the reaction MoOBr2* → MoBr2* + O* on Mo/N-terminated β-Mo2N(001) by optB88-vdW//rev-vdW-DF2 (remark: the same calculation in rev-vdW-DF2 missed its lab check) → activation barrier from the adsorbed reactant 0.75 eV
amorphous form of InGaZnO4, Ga atom (bonded to 5 O at 1.90 to 2.11 Å), quenched structure 4, no defects by LAK on r²SCAN geometries (remark: such values missed their lab check; a learned potential made the glass) → quadrupole coupling C_Q of ⁷¹Ga -10.4 MHz
BiPtSe (P213), r2SCAN structure by r²SCAN + SOC → ballistic conductance per area (across the (001) plane) 0.356 ×10¹⁵ S/m², ballistic conductance per area (across the (110) plane) 0.335 ×10¹⁵ S/m², ballistic conductance per area (across the (111) plane) 0.341 ×10¹⁵ S/m²
Si(110) covered by a monolayer of hydrogen (one atom bound to each uppermost Si), reaction Si-H* + SiH3Cl → Si-Cl* + SiH4, surface cell area 1.25 nm² by r²SCAN+rVV10 → Si-Cl distance at the transition state (a bond that the reaction forms) 2.52 Å, Si-H distance at the transition state (a bond that the reaction forms) 1.63 Å, Si-H distance at the transition state (a bond that the reaction breaks) 1.73 Å, Si-Cl distance at the transition state (a bond that the reaction breaks) 2.52 Å, lower bound on the transition state's imaginary frequency 249 cm-1, zero-point correction to the transition-state energy (relative to the separated reactants) -0.01 eV